Calculated properties

With hybrid DFT (HSE06), we obtain for BiCaF₅ (P2₁/c) a theoretical smallest valence-to-conduction band separation at the same k-point of 6.17 eV, a theoretical band-gap energy (incl. SOC) of 5.45 eV and a theoretical direct band gap with SOC of 5.59 eV.
Calculations on ZnAuHf (P6₃/mmc) with DFT (r2SCAN) yield a theoretical band-gap energy (incl. SOC) of 0.00 eV.
Calculations on ordered InAs₀.₈₇₅P₀.₁₂₅ (F4̄3m) with hybrid DFT (HSE06) yield a theoretical band-gap energy of 0.53 eV.
With r²SCAN+rVV10, we obtain for CdCsIBr₂ (P2₁/m) an electric field gradient V_zz at Cs of 3.97 ×10²¹ V/m², an EFG asymmetry parameter η at the Cs site of 0.17, an absolute value of eQV_zz/h at the cesium nucleus of 0.329 MHz, a highest-frequency Cs NQR line of 0.070 MHz, an electric field gradient V_zz at Cd of 14.0 ×10²¹ V/m² and an EFG asymmetry parameter η at the Cd site of 0.42.
With DFT (r2SCAN), we obtain for HfNi9Zn2 (P4/mmm) a local magnetic moment on Hf of -0.06 μ_B.
Calculations on FeCrSc (C2/m) with DFT (r2SCAN) yield a scandium 3d occupation number per atom of 1.9, a DOS-weighted average of E − E_F over occupied Sc 3d states of -1.45 eV, a chromium 3d occupation number per atom of 5.1, a DOS-weighted average of E − E_F over occupied Cr 3d states of -2.04 eV, an iron 3d occupation number per atom of 6.7 and a DOS-weighted average of E − E_F over occupied Fe 3d states of -2.35 eV.
Calculations on Li6Gd(BO3)3 (P21/c) with DFT (r2SCAN) yield a θ_CW of -1.8 K.
Calculations on In₄BaSe₇ (Pmn2₁) with r²SCAN+rVV10 yield an electric field gradient V_zz at Ba of 3.44 ×10²¹ V/m², an EFG asymmetry parameter η at the Ba site of 0.86, an absolute value of eQV_zz/h at the barium nucleus of 19.6 MHz and a highest-frequency Ba NQR line of 10.9 MHz.
With DFT (r2SCAN), we obtain for Ba3Zn4Al2 (C2/m) an imaginary dielectric function ε_2 (interband only) at 3 eV of 12 and an imaginary dielectric function ε_2 (interband only) at 5 eV of 4.5.
With r²SCAN+rVV10, we obtain for Ca2In2Bi3 (C2/m) a Ca 3d partial density of states at the Fermi level per eV per Ca atom of 0.053, an In 5s partial density of states at the Fermi level per eV per In atom of 0.21, an In 5p partial density of states at the Fermi level per eV per In atom of 0.16, a Bi 6s partial density of states at the Fermi level per eV per Bi atom of 0.019 and a Bi 6p partial density of states at the Fermi level per eV per Bi atom of 0.19.
Calculations on RhFeMn₂ (I4̄m2) with DFT (r2SCAN) yield a reflectance at a wavelength of 450 nm of 55 %, a reflectance at a wavelength of 550 nm of 56 %, a reflectance at a wavelength of 633 nm of 56 % and a reflectance at a wavelength of 650 nm of 57 %.
With r²SCAN+rVV10, we obtain for Ac₂PrNa₃Te₆ (C2/m) a hole effective mass at 20° from [101̄] of 0.46 mₑ, a hole mass along the b-axis of 1.9 mₑ and a hole effective mass at 21° from [101] of 1.9 mₑ.
With DFT (r2SCAN), we obtain for Ru₂Ta₂Sc (Cmcm) an unscreened free-carrier plasma energy ħω_p of 3.46 eV, a minimum unscreened ħω_p over polarizations of 2.61 eV, a ħω of the lowest plasmon of 15.62 eV, a total solar absorptance of an opaque surface of 43 %, a luminous transmittance of a 10 nm thick film of 14 % and a hyperbolic bandwidth of 0.00 eV.
Calculations on In₂AgLa (Cmcm) with DFT (r2SCAN) yield an electric field gradient V_zz at La of 4.26 ×10²¹ V/m², an EFG asymmetry parameter η at the La site of 0.06, an absolute value of eQV_zz/h at the lanthanum nucleus of 21.2 MHz, a highest-frequency La NQR line of 4.54 MHz, an electric field gradient V_zz at Ag of -3.28 ×10²¹ V/m² and an EFG asymmetry parameter η at the Ag site of 0.42.
Calculations on C₁₉H₁₁Cl₂MnN₃ (P1̄) with r²SCAN+rVV10 yield an electron effective mass m* of 2.90 mₑ.
Calculations on RuCr₄Ta₅ (P4/mmm) with DFT (r2SCAN) yield a L* of 78, a redness (a*) of 0.00, a b* coordinate in CIELAB colour space of -1 and a colour coordinate C* (CIELAB) of 1.